{"formula": "CuMg2GaSe4", "sg": "I-42m", "xc": "r2SCAN+rVV10", "density [g/cc]": 4.35, "energy relative to the most stable decomposition products [meV atom⁻¹]": 42, "cohesive energy [eV per atom]": 3.68}